[PBEsol] Cd2Mg2S3Te [Pm]: vt (polycrystal) = 1.971 km/s, Debye temperature (elastic) = 223.4 K
[GLLB-SC] Si₃Sn₂C [P321, No. 150]: me* = 0.39 m₀
[PBE] delta′-Ti2N [I41/amd], (110) surface, 4.4 Å film: work function = 3.2 eV
[PBE] TeSe₂ [C2, No. 5]: b-axis lattice constant = 4.270 Å, lattice parameter c = 5.381 Å, mass per unit volume = 5.358 g/cm^3, mean nearest-neighbor separation = 2.523 Å, average distance between Te and its 2 nearest neighbours = 2.636 Å, average distance between Se and its 2 nearest neighbours = 2.551 Å
[PBE] Al4As3F3 [Cm], (010) surface, 4.0 Å film: ionisation energy = 5.9 eV
[PBEsol] wurtzite AlN [P6₃mc, No. 186], C(N) defect, biaxial ε∥ = -0.5% on (0001), 12.5% C: largest atomic spin magnetic moment = 0.312 Bohr magnetons
[PBE] HfZrCl₈ [P2, No. 3] (remark: doubtful): me* = 7.58 m₀
[PBEsol] L10 AgPd: product of resistivity and electron mean free path along the c direction = 11.67 10⁻¹⁶ Ω m², ΔH_mix from the Fm3̄m end members Ag and Pd = -32.43 meV per atom